At the TASK on r2SCAN geometries level, S-substituted 4H-SiC (P63mc, dopant concentration 7.6×10²⁰ cm⁻³, 1.56% of C positions) (neutral dopants in a periodic supercell, hexagonal site with 4 Si neighbours, lattice fixed at the undoped host's r2SCAN values, site symmetry m, without spin-orbit coupling) (remark: not checked against measurements; another form is close in energy, and other methods may prefer it; other states lie between the host-like edges) shows a theoretical HOMO–LUMO gap of the doped supercell over the sampled k-points of 0.571 eV.
At the DFT (r2SCAN) level, heavily Mg-doped 4H-SiC (P6_3mc) with 2.78% substitution on the Si sublattice (1.3×10²¹ cm⁻³) (ordered array of neutral impurities on quasi-cubic (k) sites, 4 nearest-neighbor C, pure host's r2SCAN lattice, local symmetry 3m, spin-orbit coupling neglected) (remark: not checked against measurements; another form is close in energy, and other methods may prefer it; a negative gap means that bands overlap) shows a theoretical HOMO–LUMO gap of the doped supercell over the sampled k-points of -0.041 eV.
At the HSE06 on r2SCAN geometries level, rutile GeO2 (P42/mnm) with Ta at 4.17% of the Ge positions and a dopant density of 1.5 × 10²¹ /cm³ (neutral dopants arranged periodically, fixed undoped r2SCAN cell, without spin-orbit interaction) (remark: not checked against measurements; other states lie between the host-like edges) shows a theoretical HOMO–LUMO gap of the doped supercell over the sampled k-points of 0.435 eV.
According to TASK on r2SCAN geometries, rutile GeO2 (P42/mnm) with Ce at 6.25% of the Ge positions and a dopant density of 2.2 × 10²¹ /cm³ (periodic charge-neutral dopants, lattice of the undoped crystal from r2SCAN, site point group mmm, no spin-orbit coupling) (remark: not checked against measurements; another form is close in energy, and other methods may prefer it; other states lie between the host-like edges) has a theoretical HOMO–LUMO gap of the doped supercell over the sampled k-points of 2.980 eV.
According to LAK on r2SCAN geometries, Pmc21 MgZnO2 doped with 2.6×10^21 cm^-3 Sb on Zn sites (12.5% substitution) (ordered alloy, periodic neutral dopants, undoped r2SCAN lattice parameters, site sym. m, w/o SOC) (remark: not checked against measurements; the host is distorted throughout the cell; another form is close in energy, and other methods may prefer it) has a theoretical HOMO–LUMO gap of the doped supercell over the sampled k-points of 0.678 eV.
At the HSE06 on r2SCAN geometries level, InGaZnO4:Ge (R3m, 25% substitution on the Zn site, [Ge] = 3.1×10²¹ cm⁻³) (periodically doped crystal, Ga and Zn segregated by layer, neutral dopants in a Cs configuration, cell held at the pristine r2SCAN size and shape, no spin-orbit interaction) (remark: not checked against measurements; the host is distorted throughout the cell) shows a theoretical HOMO–LUMO gap of the doped supercell over the sampled k-points of 1.667 eV.